Simulation summary

* monoclinic LiBeSnF$_{7}$ [P2$_{1}$/c]: r²SCAN, of the electrons alone, at long wavelengths birefringence δ 0.014, index of refraction (n) 1.314